First-principles data

Q: What does PBEsol on HSE06 geometries give for a Hg substitutional on Ga (HgGa) in wurtzite gallium(III) nitride (P6₃mc) (charge +1, spin 1, about Cs symmetry, nucleus: Ga with 4 N at 1.93 to 1.95 Å, 1.95 Å from the atom with the most spin, mean of 3 alike)?
A: The quadrupole coupling eQVzz/h of ⁶⁹Ga is 10.3 MHz and the net spin on the atom (in its Voronoi cell) is 0.000 electrons.

Task: estimate the PBEsol on HSE06 geometries result for Ga on Hf's site next to La on Zr's site in HfZrO4 (Pc) (polar orthorhombic phase, Hf and Zr in alternate (001) planes, charge -1, spin 1/2, about C1 symmetry, nucleus: Ga with 5 O at 1.89 to 2.10 Å, part of the defect, 2.69 Å from the atom with the most spin) (remark: this charge is never the stable one).
Answer: quadrupole coupling eQVzz/h of ⁶⁹Ga 14.8 MHz and net spin on the atom (in its Voronoi cell) -0.003 electrons

Task: estimate the PBEsol on HSE06 geometries result for F on O's site next to Li on Ga's site in β-Ga2O3 (C2/m) (charge 0, spin 1/2, on the Ga site with 4 O at a mean 1.84 Å and the O site with 3 Ga at a mean 1.91 Å, about C1 symmetry, nucleus: Ga with 4 O at 1.82 to 1.89 Å, 1.89 Å from the atom with the most spin) (remark: the sign means little, as η is near 1).
Answer: quadrupole coupling eQVzz/h of ⁶⁹Ga -19.9 MHz

Q: What does PBEsol on HSE06 geometries give for a Mg–Li defect pair (MgZn–LiZn) in IGZO (InGaZnO₄) (P2/m) (Ga and Zn ordered in rows, charge +1, spin 1, about Cs symmetry, nucleus: Ga with 4 O at 1.84 to 1.87 Å, 2.67 Å from the atom with the most spin, mean of 2 alike)?
A: The quadrupole coupling eQVzz/h of ⁶⁹Ga is 10.6 MHz and the net spin on the atom (in its Voronoi cell) is -0.002 electrons.